Crystal, Symmetry, Case, Method, Result
Bi2Sb2SI2, "C2/m, no. 12", -, r2SCAN+D4, total magnetic moment per atom 0.00 μB per atom
ZnBeB2O5, "P2_1/c, no. 14", -, r2SCAN meta-GGA, ρ 3.55 g/cm3; energy relative to competing phases 43 meV atom⁻¹; E_coh 5.99 eV atom⁻¹
ZrBr2, P63/mmc, -, "r2SCAN, of the electrons alone, at long wavelengths", n_max − n_min 1.408; real part of the refractive index 3.107
LuScN2 (lutetium scandium nitride), "P4/mmm, no. 123", -, "a calculation of effective masses (r2SCAN on HSE06's structure, without spin-orbit coupling)", hole effective mass in the lightest direction 0.35 mₑ; hole effective mass in the heaviest direction 0.65 mₑ; energy separation to the next band at the valence band maximum 0.00 eV; smallest splitting between the lowest and next conduction bands near the conduction band minimum 0.00 eV; minimum energy spacing between the highest and second-highest valence bands near the band edge 0.00 eV; magnitude of the exchange splitting of the conduction band edge 0.00 eV
Ta2MoTc intermetallic, "Fm-3m, no. 225", -, r2SCAN meta-GGA, cell volume per atom 16.3 Å³/atom
NaB2P2, P-3m1, -, r2SCAN meta-GGA, red-green coordinate a* minus yellow-blue coordinate b* -9
KGeF3, R3m, -, r2SCAN+rVV10, ρ 3.07 g/cm3; energy relative to competing phases 177 meV atom⁻¹; E_coh 4.10 eV atom⁻¹
MgGa2As2S4, "P-3m1, no. 164", -, optB86b-vdW, cell volume per atom 22.0 Å³/atom
strontium tellurite, "R3c, no. 161", -, r2SCAN meta-GGA, clamped-ion permittivity ε∞ computed with the r2SCAN functional 3.68
Li2Cd2Zn intermetallic, "P4/m, no. 83", -, r2SCAN meta-GGA, solar absorption efficiency of a flat surface 20 %; localised surface plasmon Q factor (−ε1/ε2) for 250 nm light 2.10; reflectivity at 250 nm 70 %; visible light transmittance of a film 10 nm thick 19 %; 250 nm reflectivity contrast between light polarizations 1 points
NdPt3BeB, P-6m2, -, r2SCAN+rVV10, E_f -0.80 eV atom⁻¹
CaAu2 intermetallic, "Imma, no. 74", -, r2SCAN+rVV10, total magnetic moment per atom 0.00 μB per atom
Ba2CdSe3 (barium cadmium selenide), "Pnma, no. 62", -, DD-RSH-CAM with spin-orbit coupling, calculated Eg 3.04 eV
half-Heusler yttrium platinum bismuthide, -, -, r2SCAN+rVV10, average C_abs/V of a small sphere in water (λ = 400–700 nm) 10.8 μm² per μm³
Y2CO, R-3m, -, "PBEsol, quasi-harmonic to first order", "average αL (PBEsol, 300–1000 K) 11.7 10⁻⁶/K; PBEsol coefficient of linear thermal expansion (CLTE) at 300 K, averaged over the three axes 10.8 10⁻⁶/K; GGA-PBEsol mean Grüneisen coefficient at 300 K 1.87; (∂P/∂T)_V at 300 K from PBEsol 4.41 MPa/K"
potassium sulfite, "P-3m1, no. 164", -, r2SCAN+rVV10, cell volume per atom 17.3 Å³/atom
PtAu4 intermetallic, "I4/m, no. 87", element: Au, "PBEsol, harmonic", PBEsol rms displacement of Au along one axis at 298 K 0.086 angstrom
LuOBr, P4/nmm, -, r2SCAN+rVV10, ρ 7.74 g/cm3; E_coh 6.15 eV atom⁻¹
Zr5Sb3I, "P6_3/mcm, no. 193", -, r2SCAN+rVV10, E_f -0.62 eV atom⁻¹
YAuIn intermetallic, "P-62m, no. 189", -, r2SCAN meta-GGA, "electrical resistivity due to phonon scattering at 300 K in the direction of highest conductivity, calculated with r²SCAN 16.46 μΩ cm; resistivity anisotropy ρ_max/ρ_min (r2SCAN) 6.19; Ziman resistivity ρe-ph at T = 77 K (r²SCAN) 8.00 μΩ cm; temperature coefficient of resistivity (TCR) due to electron-phonon scattering at 300 K, calculated with r2SCAN 0.343 % per K; electron transport lifetime τtr at 300 K (Drude model, r2SCAN) 11.2 fs; plasma energy ħω_p (r2SCAN) 3.42 eV"
GaAlBiSb, R3m, -, HSE06 hybrid DFT, calculated minimum vertical gap between the valence and conduction bands 0.40 eV
Zn2Sn2SbP3, "Pmm2, no. 25", -, G0W0 with spin-orbit coupling, calculated Eg 0.41 eV
K3(N3)2Cl, P4/mmm, -, r2SCAN meta-GGA, ρ 2.03 g/cm3; energy relative to competing phases 34 meV atom⁻¹; E_coh 3.82 eV atom⁻¹
Na2SrZnSb2 (sodium strontium zinc antimonide), "Pmc2_1, no. 26", temperature: 300, "Boltzmann equation in PET-MAD, on a structure that the potential relaxed and DFT didn't", "orientationally averaged κph at T = 300 K from the BTE with MLIP force constants 0.63 W/mK; lattice contribution to the thermal conductivity at 300 K, maximum over all directions (Boltzmann transport, machine-learnt potential) 0.86 W/mK; MLIP-BTE phonon thermal conductivity at 300 K, minimised over all directions 0.41 W/mK; highest-to-lowest directional ratio of lattice thermal conductivity κl at 300 K obtained by solving the BTE with a machine learning potential (MLP) 2.10; directionally averaged lattice thermal conductivity κL of the isotopically pure crystal at 300 K from the phonon BTE with an ML potential 0.63 W/mK; average phonon linewidth-to-frequency ratio at 300 K from the Boltzmann transport equation with a machine-learned interatomic potential 4.9 %"